DFT results

ωB97X-D3(BJ) predicts that the transition state of the gas-phase protolysis Ni(EtCp)2 + N2H4 → Ni(NH2NH)(EtCp) + EtCpH (triplet path; EtCpH: 1-ethylcyclopentadiene) has a breaking nickel–carbon bond distance of 2.37 Å, a Mayer bond order for the Ni-C bond being cleaved of 0.57, a breaking hydrogen–nitrogen bond distance of 1.58 Å, a Mayer bond order for the H-N bond being cleaved of 0.20, a distance between the Ni and N atoms of the bond being made of 1.94 Å and a MBO(Ni···N) for the bond being formed of 0.68.